Computed values

| compound | system | theory | remark | phonon frequency at the scattering resonance [THz] |
|---|---|---|---|---|
| 4H-SiC | Bi_C, 4H, hexagonal C site, charge state +1 | r2SCAN + T-matrix | not checked against measurements; the defect's scattering is probably a little low; a weak resonance can come from the cell's size | 3.1 |